{"formula": "tetragonal ordered Sc0.5Al0.5YN2", "sg": "P-42m", "case": "neutral V_Y, 32 atoms/cell", "xc": "GGA-PBEsol", "mean outward relaxation of the nearest neighbours around the defect [Å]": 0.228, "maximum host-atom displacement Δr_max [Å]": 0.317}
{"formula": "rhombohedral alumina (Al2O3)", "sg": "R3m", "case": "neutral Al_i, 35 atoms/cell", "xc": "GGA-PBE", "total spin magnetic moment of the cell [μB]": 1, "largest local spin magnetic moment μ_spin [μB]": 0.028}
{"formula": "hexagonal Cu6AlBi", "sg": "P-6m2", "xc": "GGA-PBEsol", "average volume per atom [Å³ per atom]": 13.8}
{"formula": "trigonal HfSSe", "sg": "P3m1", "case": "ultrathin sheet, number of layers: 3", "xc": "GGA-PBE", "remark": "doubtful", "valence band maximum below the vacuum level [eV]": 5.99}
{"formula": "orthorhombic CsPbBr3", "sg": "Pnma", "case": "(010) surface, 9.1 Å film", "xc": "PBE+D3(BJ)", "remark": "doubtful: it includes the strain energy of another functional's geometry", "surface energy γ [J/m²]": 0.31}
{"formula": "GaAlPAs", "sg": "P3m1", "case": "(11-20) surface, 9.8 Å film", "xc": "PET-OMAD-S (machine-learned potential)", "surface energy γ [J/m²]": 0.74}
{"formula": "trigonal ordered Hg0.5Zn0.5S", "sg": "P3m1", "case": "neutral V_Hg, 36-atom cell, μi = μi(pure element)", "xc": "MACE-MPA-0+D3(BJ) (machine-learned potential)", "formation energy E_f [eV]": 1.55}
{"formula": "cubic Sn3In", "sg": "Pm-3m", "xc": "GGA-PBE", "cell length a [Å]": 4.814}
{"formula": "tetragonal Mn2ZnAl(110) surface", "sg": "P4/mmm", "case": "t_film = 5.8 Å", "xc": "GGA-PBE", "surface energy γ [J/m²]": 1.71}
{"formula": "hexagonal Zr3CuPd3Si2", "sg": "P-62m", "xc": "DFT-LDA", "theoretical band gap [eV]": 0.00}
{"formula": "Hf2SSeTe2", "sg": "Pm", "case": "sheet, 2 layers", "xc": "rev-vdW-DF2", "remark": "doubtful", "work function Φ [eV]": 4.92}
{"formula": "monoclinic ordered AlP0.6As0.4", "sg": "Cm", "case": "neutral V_As (site 2 of 2), 30 atoms/cell", "xc": "WC", "remark": "doubtful", "total spin magnetic moment of the cell [μB]": 0.303, "largest local spin magnetic moment μ_spin [μB]": 0.069}